LDA run on yttrium-doped HfO₂ in the polar Pca2_1 phase, Y on 6.25% of cation sites with compensating V_O on 1.56% of O sites, (001) film at +1% biaxial strain, one quasi-random Hf30Y2O63 cell, lowest unconstrained path found for polarization reversal in 32 formula units (remark: not checked against measurements; the path passes a structure below both polar states) finished: barrier height for polarization switching = 28.7 meV per formula unit
HSE06 on r²SCAN+rVV10 geometries run on o-Hf₀.₅Zr₀.₅O₂ (Pca2_1) anion-doped with S on 1.56% of the anion sublattice, stress-free, one quasi-random Hf16Zr16O63S cell, uniform polarization reversal through the tetragonal structure (remark: not checked against measurements) finished: barrier height for polarization switching = 66.9 meV per formula unit